| compound | system | method | remark | result |
|---|---|---|---|---|
| low-density amorphous structure of InGaZnO4 at 5.24 grams per cubic centimetre | H atom (neighbours Zn at 1.57 Å (which has 2 O), In at 2.08 Å (4 O); nearest O at 2.75 and 2.81 Å) at an O vacancy with one H 3.8 Å away (charge 0; as H on metal; the missing O was bonded to 1 In and 2 Zn; the metals nearest to the vacant site are Zn at 1.8 Å, In at 1.9 Å, Zn at 2.1 Å, Zn at 2.5 Å and Zn at 3.2 Å) | r²SCAN | a learned potential made the glass; this form is never the stable one in HSE06 | net s spin on the atom (in its PAW sphere) 0.001 electrons |
| amorphous In-Ga-Zn oxide (In:Ga:Zn = 4:2:3) | In atom (neighbours O at 2.07, 2.10, 2.17, 2.22 and 2.24 Å; nearest metal In at 3.26 Å; 4.4 Å from the defect) at an O vacancy holding one H (charge 0; as H on metal; the missing O was bonded to 3 In; nearest metals In at 2.0 Å, In at 2.0 Å, In at 2.3 Å, Zn at 2.8 Å and Zn at 3.0 Å) | LAK on r²SCAN geometries | a learned potential made the glass; it may ionize in a larger cell; this form is never the stable one in HSE06 | net s spin on the atom (in its PAW sphere) 0.005 electrons; net p spin on the atom (in its PAW sphere) 0.000 electrons; net d spin on the atom (in its PAW sphere) 0.000 electrons |
| amorphous In-Ga oxide (In:Ga = 1:1) | In atom (neighbours O at 2.04, 2.13, 2.13, 2.16 and 2.24 Å; H at 2.14 Å; nearest metal In at 3.05 Å; 2.14 Å from the defect) at an O vacancy holding one H (charge 0; as H on metal; the missing O was bonded to 3 In and 1 Ga; nearest metals Ga at 1.7 Å, In at 2.2 Å, In at 2.7 Å, In at 2.8 Å and Ga at 3.5 Å) | LAK on r²SCAN geometries | a learned potential made the glass; this form is never the stable one in HSE06 | net s spin on the atom (in its PAW sphere) 0.003 electrons; net p spin on the atom (in its PAW sphere) 0.005 electrons; net d spin on the atom (in its PAW sphere) 0.003 electrons |
| amorphous InGaZnO_x (In/Ga/Zn molar ratio 1/1/2) | Zn atom (neighbours O at 1.91, 2.01 and 2.06 Å; H at 1.63 Å; nearest metal Zn at 2.78 Å; 1.63 Å from the defect) at an O vacancy holding one H (charge 0; as H on metal; the missing O was bonded to 1 In and 2 Zn; nearest metals Zn at 1.7 Å, Zn at 2.0 Å, In at 2.3 Å, Zn at 3.0 Å and Zn at 3.1 Å) | HSE06 on r²SCAN geometries | a learned potential made the glass; this form is never the stable one in HSE06 | net s spin on the atom (in its PAW sphere) 0.003 electrons; net p spin on the atom (in its PAW sphere) 0.005 electrons; net d spin on the atom (in its PAW sphere) 0.000 electrons |
| amorphous In-Ga-Zn oxide (In:Ga:Zn = 2:1:3) | O atom (neighbours Zn at 1.89 Å (which has 3 O), Zn at 1.93 Å (4 O), Zn at 2.06 Å (5 O), Zn at 2.14 Å (5 O); 2.22 Å from the defect) at an O vacancy with one H 3.5 Å away (charge 0; as H on metal; the missing O was bonded to 1 Ga and 3 Zn; the metals nearest to the vacant site are Zn at 1.6 Å, Zn at 2.0 Å, Zn at 2.0 Å, Zn at 2.2 Å and Zn at 3.2 Å) | HSE06 on r²SCAN geometries | a learned potential made the glass; this form is never the stable one in HSE06 | net s spin on the atom (in its PAW sphere) 0.004 electrons; net p spin on the atom (in its PAW sphere) 0.045 electrons |
| amorphous In-Ga oxide (In:Ga = 1:5) | O atom (neighbours Ga at 1.85 Å (which has 4 O), Ga at 1.95 Å (5 O), In at 2.13 Å (3 O); 2.87 Å from the defect) at an O vacancy (charge +1; the missing O was bonded to 1 In and 2 Ga; nearest metals In at 2.1 Å, Ga at 2.2 Å, Ga at 2.4 Å, Ga at 2.8 Å and Ga at 2.8 Å) | r²SCAN | a learned potential made the glass; this form is never the stable one in HSE06 | net s spin on the atom (in its PAW sphere) 0.013 electrons; net p spin on the atom (in its PAW sphere) 0.067 electrons |
| amorphous ternary oxide containing gallium and zinc in a mole ratio of 5 to 1 | Ga atom (neighbours O at 1.86, 1.90, 1.99, 2.11, 2.22 and 2.22 Å; nearest metal Ga at 2.89 Å; 5.14 Å from the defect) at an O vacancy holding one H (charge 0; as H on metal; the missing O was bonded to 3 Ga; nearest metals Ga at 2.0 Å, Ga at 2.0 Å, Ga at 2.1 Å, Ga at 3.2 Å and Ga at 3.4 Å) | LAK on r²SCAN geometries | a learned potential made the glass; it may ionize in a larger cell; this form is never the stable one in HSE06 | net s spin on the atom (in its PAW sphere) 0.009 electrons; net p spin on the atom (in its PAW sphere) 0.005 electrons; net d spin on the atom (in its PAW sphere) 0.000 electrons |
| amorphous InGaZnO_x (In/Ga/Zn molar ratio 1/3/2) | Zn atom (neighbours O at 1.88, 1.92 and 1.93 Å; nearest metal Zn at 2.80 Å; 2.32 Å from the defect) at an O vacancy with one H 4.2 Å away (charge 0; as H on metal; the missing O was bonded to 2 In and 1 Ga; the metals nearest to the vacant site are Ga at 1.9 Å, Zn at 1.9 Å, Zn at 2.3 Å, In at 3.1 Å and Ga at 3.8 Å) | r²SCAN | a learned potential made the glass; this form is never the stable one in HSE06 | net s spin on the atom (in its PAW sphere) 0.004 electrons; net p spin on the atom (in its PAW sphere) 0.008 electrons; net d spin on the atom (in its PAW sphere) 0.006 electrons |
| amorphous Ga-Zn oxide (Ga:Zn = 1:1) | Ga atom (neighbours O at 1.84, 1.85 and 1.89 Å; nearest metal Zn at 2.94 Å; 1.62 Å from the defect) with the most spin in its sphere at an O vacancy with one H 3.2 Å away (charge 0; as H on metal; the missing O was bonded to 2 Ga and 1 Zn; the metals nearest to the vacant site are Ga at 1.6 Å, Zn at 1.7 Å, Zn at 2.6 Å, Ga at 3.1 Å and Ga at 3.2 Å) | HSE06 on r²SCAN geometries | a learned potential made the glass; this form is never the stable one in HSE06 | net s spin on the atom (in its PAW sphere) 0.106 electrons; net p spin on the atom (in its PAW sphere) 0.123 electrons; net d spin on the atom (in its PAW sphere) 0.008 electrons |
| amorphous ternary oxide containing indium and gallium in a mole ratio of 3 to 1 | O atom (neighbours Ga at 1.89 Å (which has 4 O), Ga at 1.91 Å (3 O), In at 2.38 Å (6 O), In at 2.44 Å (7 O); 3.16 Å from the defect) at an O vacancy with one H 2.6 Å away (charge 0; as H on metal; the missing O was bonded to 2 In and 1 Ga; the metals nearest to the vacant site are Ga at 1.9 Å, In at 2.3 Å, In at 2.3 Å, Ga at 3.0 Å and In at 3.4 Å) | LAK on r²SCAN geometries | a learned potential made the glass; this form is never the stable one in HSE06 | net s spin on the atom (in its PAW sphere) 0.005 electrons; net p spin on the atom (in its PAW sphere) 0.055 electrons |
| amorphous ternary oxide containing indium and gallium in a mole ratio of 1 to 2 | In atom (neighbours O at 2.08, 2.16, 2.20 and 2.44 Å; nearest metal Ga at 3.06 Å; 2.11 Å from the defect) with the most spin in its sphere at an O vacancy holding one H (charge 0; as H on metal; the missing O was bonded to 1 In and 2 Ga; nearest metals Ga at 1.7 Å, In at 2.1 Å, Ga at 2.4 Å, In at 3.0 Å and Ga at 3.6 Å) | r²SCAN | a learned potential made the glass; it may ionize in a larger cell; this form is never the stable one in HSE06 | net s spin on the atom (in its PAW sphere) 0.183 electrons; net p spin on the atom (in its PAW sphere) 0.074 electrons; net d spin on the atom (in its PAW sphere) -0.002 electrons |
| amorphous ternary oxide containing indium and zinc in a mole ratio of 1 to 2 | Zn atom (neighbours O at 1.92, 1.93 and 1.95 Å; nearest metal In at 2.86 Å; 1.81 Å from the defect) at an O vacancy with one H 2.4 Å away (charge 0; as H on metal; the missing O was bonded to 2 In and 1 Zn; the metals nearest to the vacant site are In at 1.8 Å, Zn at 1.8 Å, In at 2.4 Å, In at 3.1 Å and Zn at 3.7 Å) | r²SCAN | a learned potential made the glass; this form is never the stable one in HSE06 | net s spin on the atom (in its PAW sphere) 0.022 electrons; net p spin on the atom (in its PAW sphere) 0.043 electrons; net d spin on the atom (in its PAW sphere) 0.016 electrons |
| amorphous InGaZnO_x (In/Ga/Zn molar ratio 1/3/6) | Ga atom (neighbours O at 1.86, 1.90, 1.91 and 2.17 Å; nearest metal Zn at 2.82 Å; 1.83 Å from the defect) at an O vacancy with one H 2.4 Å away (charge 0; as H on metal; the missing O was bonded to 1 Ga and 2 Zn; the metals nearest to the vacant site are Zn at 1.6 Å, Ga at 1.8 Å, Ga at 2.7 Å, Zn at 2.9 Å and Zn at 3.4 Å) | LAK on r²SCAN geometries | a learned potential made the glass; this form is never the stable one in HSE06 | net s spin on the atom (in its PAW sphere) 0.053 electrons; net p spin on the atom (in its PAW sphere) 0.052 electrons; net d spin on the atom (in its PAW sphere) 0.009 electrons |
| amorphous InGaZnO_x (In/Ga/Zn molar ratio 5/1/6) | In atom (neighbours O at 2.10, 2.15, 2.16, 2.19 and 2.20 Å; nearest metal Zn at 2.99 Å; 2.3 Å from the defect) at an O vacancy with one H 3.5 Å away (charge 0; as H on metal; the missing O was bonded to 3 In; the metals nearest to the vacant site are In at 2.0 Å, In at 2.3 Å, In at 2.5 Å, In at 2.8 Å and Zn at 3.4 Å) | HSE06 on r²SCAN geometries | a learned potential made the glass; it may ionize in a larger cell; this form is never the stable one in HSE06 | net s spin on the atom (in its PAW sphere) 0.004 electrons; net p spin on the atom (in its PAW sphere) 0.004 electrons; net d spin on the atom (in its PAW sphere) 0.004 electrons |
| amorphous InGaZnO_x (In/Ga/Zn molar ratio 3/2/1) | Ga atom (neighbours O at 1.80, 1.89 and 1.90 Å; nearest metal Zn at 2.66 Å; 1.83 Å from the defect) with the most spin in its sphere at an O vacancy with one H 3.4 Å away (charge 0; as H on metal; the missing O was bonded to 1 Ga and 3 Zn; the metals nearest to the vacant site are Zn at 1.7 Å, Ga at 1.8 Å, Zn at 2.0 Å, In at 3.2 Å and Ga at 3.5 Å) | HSE06 on r²SCAN geometries | a learned potential made the glass; this form is never the stable one in HSE06 | net s spin on the atom (in its PAW sphere) 0.091 electrons; net p spin on the atom (in its PAW sphere) 0.119 electrons; net d spin on the atom (in its PAW sphere) 0.012 electrons |
| amorphous ternary oxide containing gallium and zinc in a mole ratio of 1 to 5 | Zn atom (neighbours O at 1.91, 1.96, 1.98 and 2.19 Å; nearest metal Zn at 2.87 Å; 4.74 Å from the defect) at an O vacancy holding one H (charge 0; as H on metal; the missing O was bonded to 1 Ga and 3 Zn; nearest metals Zn at 1.6 Å, Ga at 1.9 Å, Zn at 2.3 Å, Zn at 2.3 Å and Ga at 3.2 Å) | r²SCAN | a learned potential made the glass; it may ionize in a larger cell; this form is never the stable one in HSE06 | net s spin on the atom (in its PAW sphere) 0.003 electrons; net p spin on the atom (in its PAW sphere) 0.001 electrons; net d spin on the atom (in its PAW sphere) 0.003 electrons |